Calculated properties

At the LAK on r2SCAN geometries level, an H atom (neighbours Zn at 1.64 Å (which has 3 O), Zn at 1.69 Å (3 O); nearest O at 2.43 and 2.52 Å) at interstitial H (charge -1; as H on metal; nearest metals Zn at 1.6 Å, Zn at 1.7 Å, Ga at 2.3 Å, Zn at 2.9 Å and Zn at 3.0 Å) in amorphous In-Ga-Zn-O (In:Ga:Zn = 1:3:6) (remark: such values missed their lab check, which had only other elements; a learned potential made the glass; usually not the lowest form at this charge) shows a ²H quadrupole coupling constant C_Q of 0.053 MHz and a η (EFG) of 0.87.